C10H9ClN4OS (No. 2) was studied in r2SCAN+rVV10, where its electron mass (along a) equals 7.8 m_e and its electron mass (at 5° from the normal to the ac plane) equals 17 m_e.
Ir2Sr (No. 194) was studied in r2SCAN, where its interband ε2 (0.5 eV) equals 35, its interband ε2 (0.75 eV) equals 43, its interband ε2 (1 eV) equals 47, its interband ε2 (1.25 eV) equals 43, its interband ε2 (1.5 eV) equals 35 and its interband ε2 (2 eV) equals 26.
Within r2SCAN, BiPd2Sc2 (No. 127) is found to have a quadrupole coupling size (Pd) of 112 MHz, a highest NQR line (Pd) of 32.8 MHz, a field gradient Vzz (Bi) of 18.3 ×10²¹ V/m², a field gradient's asymmetry (Bi) of 0.00, a quadrupole coupling size (Bi) of 187 MHz and a highest NQR line (Bi) of 31.2 MHz.
Ge3V12Zn (No. 47) was studied in r2SCAN, where its states at the Fermi level per eV per atom of its element (V 3d) equals 1.16, its states at the Fermi level per eV per atom of its element (Zn 3d) equals 0.034, its states at the Fermi level per eV per atom of its element (Ge 4s) equals 0.017 and its states at the Fermi level per eV per atom of its element (Ge 4p) equals 0.15.